Calculated properties

## ordered Na₀.₇₅Li₀.₂₅Br (space group #221)
PBEsol results
remark: doubtful: the cell and its end members may not have kept one structure
formation energy referenced to the Fm-3m phases of NaBr and LiBr: 21.55 meV/atom